Task: estimate the r2SCAN+U result for BaMnSi₃O₉ [P-6c2, #188].
Answer: formation energy from the elements -2.93 eV atom⁻¹

Q: What does r2SCAN meta-GGA give for Ba₃MgZn [Cmcm, #63]?
A: The formation energy from the elements is -0.07 eV atom⁻¹.

Task: estimate the r2SCAN meta-GGA result for La₅Sn₃ [P6₃/mcm, #193].
Answer: formation energy from the elements -0.83 eV atom⁻¹

Task: estimate the r2SCAN meta-GGA result for CaIrIn₄ [Cmcm, #63].
Answer: formation energy from the elements -0.44 eV atom⁻¹

Task: estimate the r2SCAN meta-GGA result for SrAgAu [P-6m2, #187].
Answer: formation energy from the elements -0.56 eV atom⁻¹

Q: What does r2SCAN+rVV10 give for InGaSe₃ [P6₁, #169]?
A: The formation energy from the elements is -0.69 eV atom⁻¹.

Task: estimate the r2SCAN meta-GGA result for K₂TiO₂Se [C2/c, #15].
Answer: formation energy from the elements -2.32 eV atom⁻¹

Q: What does r2SCAN+U give for Rb₄Mg₃MnF₁₂ [Im-3m, #229]?
A: The formation energy from the elements is -3.42 eV atom⁻¹.